Simulation summary

## Cu(111) with a quarter monolayer of N
r²SCAN+rVV10 results
remark: the added element's arrangement is assumed
work function: 5.97 eV

## MoSi2(001) surface (space group I4/mmm), outer planes as cut: Si/Si/Mo/Si at depths of 0.0/1.3/2.6/3.9 Å, axes: 3.2 × 3.2 × 7.9 Å
rev-vdW-DF2 results
remark: not checked against measurements
work function: 5.31 eV
experimental value: MoSi2 (I4/mmm): work function 4.73 eV